1. NaMgVO4 (space group Cmcm, #63): r²SCAN density 3.25 g/cm³, energy above competing phases 6 meV/atom, cohesive energy 5.35 eV/atom
2. LiBeN (space group P21/c): r²SCAN+rVV10 density 2.11 g/cm³, energy above competing phases 43 meV/atom, cohesive energy 4.41 eV/atom
3. PaHfPt4 (space group I4mm, #107): r²SCAN density 17.72 g/cm³, cohesive energy 7.06 eV/atom, states at Fermi level 0.332 per eV per atom
4. YTcSi (space group P4/nmm): r²SCAN density 6.20 g/cm³, cohesive energy 5.64 eV/atom, states at Fermi level 0.747 per eV per atom
5. SrPdGe3 (space group I4mm, #107): r²SCAN density 6.59 g/cm³, energy above competing phases -21 meV/atom, states at Fermi level 0.35 per eV per atom
6. Li2Be3Si (space group P312): r²SCAN density 1.45 g/cm³, energy above competing phases 124 meV/atom, cohesive energy 3.23 eV/atom, states at Fermi level 0.16 per eV per atom
7. D023 HfAl3 (space group I4/mmm): r²SCAN+rVV10 density 6.42 g/cm³, energy above competing phases -54 meV/atom, cohesive energy 4.92 eV/atom, states at Fermi level 0.26 per eV per atom [experiment: density = 6.31 g/cm³ (X-ray)]
8. BaCdSe2 (space group P3m1, #156): r²SCAN+rVV10 density 5.16 g/cm³, energy above competing phases 172 meV/atom, cohesive energy 3.65 eV/atom
9. Ag2HgGeF8 (space group P2): r²SCAN+D4 density 5.95 g/cm³
10. Cs2NaGaAs2 (space group Ibam): vdW-DF3-opt2 density 4.56 g/cm³
11. PrMgPdZn3 (space group Amm2): r²SCAN density 6.95 g/cm³, energy above competing phases 26 meV/atom, states at Fermi level 0.50 per eV per atom
12. YThPb6 (space group Fm-3m): r²SCAN density 11.14 g/cm³, energy above competing phases 7 meV/atom, cohesive energy 3.72 eV/atom, states at Fermi level 0.59 per eV per atom
13. NaLi3Zn2I8 (space group P21/m, #11): r²SCAN+rVV10 density 4.36 g/cm³, energy above competing phases 4 meV/atom, cohesive energy 2.58 eV/atom
14. Al2Te3 (space group Cc, #9): r²SCAN density 4.46 g/cm³, cohesive energy 3.35 eV/atom [experiment: Al2Te3 (phase not stated): density = 4.5 g/cm³ (300 K), cohesive energy = 3.36 eV per atom (heats of formation)]
15. BaSrTi2O6 (space group Cm, #8): r²SCAN density 5.55 g/cm³, energy above competing phases 2 meV/atom, cohesive energy 6.45 eV/atom
16. Ir2AlGe2 (space group P-3m1): r²SCAN density 11.67 g/cm³, energy above competing phases 173 meV/atom, cohesive energy 5.51 eV/atom, states at Fermi level 0.20 per eV per atom